Calculated properties

When a surface Ru atom (bonded to H and 9 Ru, and to Ru of the adsorbate; 1.2 Å below the adsorbate-free surface's top heavy atom) beside intact adsorbed (benzene)(1,3-cyclohexadiene)ruthenium on Ru(0001) with one hcp-bound O atom per four top-layer Ru atoms (2×2 periodicity) (surface coverage 0.99 nm⁻²) is calculated with r2SCAN ΔSCF on r2SCAN+rVV10 geometries (remark: its lab check passed, but had no case like this; partly dissociated, with a bond stretched by over 18%; at best metastable, as a reacted form is lower), the Ru 3d5/2 BE (vs. E<sub>F</sub>, one-point calibration to experiment) is 279.50 eV, the Ru 3d5/2 binding energy shift relative to the substrate peak is -0.50 eV, the Ru 3d5/2 BE shift from the substrate line (initial-state part only) is -0.46 eV and the final-state component of the Ru 3d5/2 CLS (referenced to the substrate line) is -0.04 eV.